Si-I, oxygen–fluorine complex (Oᵢ–Fᵢ), N↑ − N↓ equivalent to 0 μB at q = +1 and 1 μB at q = 0 | DD-r2SCAN (remark: one charge is never the lowest (negative U); from an extrapolated curve; such values missed their lab check) | ΔE_rel at q = 0, initial geometry q = +1: 0.29 eV | S (q = 0, from the q = +1 geometry): 14